DFT results

Calculations on antisite B on the N sublattice (B_N) in BN (boron nitride) (#216) (charge +3, spin 1/2, about C1 symmetry, nucleus: B with 3 N at 1.48 to 1.60 Å and 1 B at 1.67 Å, 1.67 Å from the atom with the most spin) with PBEsol on HSE06 geometries (remark: this charge is never the stable one) yield an isotropic ¹¹B hyperfine coupling constant of 29.4 MHz, a dipolar hyperfine coupling T of ¹¹B (A∥ = a_iso + 2T) of 10.6 MHz and a Voronoi atomic spin population ρ of 0.110 electrons.